Computed values

SrPtCuGa2 [P4/nmm], Zn substituting for Ga (5-fold site), 25% Zn; TM; electronic DOS in a window of about ±0.4 eV centered on the Fermi energy: 0.459 states/eV per atom